HSEsol predicts that tetragonal HgCd₁₅Zn₁₆Se₃₂ [I4̄m2] has a density of 5.66 g/cc and an energy relative to the most stable decomposition products of 13 meV atom⁻¹.

r2SCAN gives orthorhombic La₃VO₆ [Cmc2₁] a density of 5.85 g/cc, an energy relative to the most stable decomposition products of 68 meV atom⁻¹ and an E_coh of 6.77 eV per atom.

r2SCAN0 gives Sr8LaZr7O24 [P-1] a density of 5.49 g/cc and an energy relative to the most stable decomposition products of 70 meV atom⁻¹.

r2SCAN predicts that orthorhombic Cu₂ZnSnSe₂S₂ [Pmn2₁] has a density of 5.17 g/cc, an energy relative to the most stable decomposition products of 21 meV atom⁻¹ and an E_coh of 3.44 eV per atom.

r2SCAN+rVV10 predicts that cubic SnV₂O₇ [Pa3̄] has a density of 3.31 g/cc, an energy relative to the most stable decomposition products of 35 meV atom⁻¹ and an E_coh of 5.63 eV per atom.

r2SCAN gives tetragonal MgAl [P4/mmm] a density of 2.26 g/cc, an energy relative to the most stable decomposition products of 24 meV atom⁻¹, an E_coh of 2.64 eV per atom and a total DOS at the Fermi energy of 0.37 per eV per atom.

r2SCAN+rVV10 predicts that trigonal PrCrTeO₆ [P3̄1c] has a density of 5.87 g/cc and an energy relative to the most stable decomposition products of -15 meV atom⁻¹.

r2SCAN gives orthorhombic Nb₃C₂ [Immm] a density of 7.65 g/cc, an energy relative to the most stable decomposition products of 22 meV atom⁻¹, an E_coh of 7.53 eV per atom and a total DOS at the Fermi energy of 0.36 per eV per atom.